Computed values

We ran HSE06 on r²SCAN geometries on a Ga atom (bonded to 4 O at 1.83 to 1.87 Å) in amorphous InGaZnO4 of low density (4.75 g/cm³) (defect-free, quenched sample 3) (remark: such values missed their lab check; a learned potential made the glass) and found that its C_Q(⁷¹Ga) is -11.6 MHz.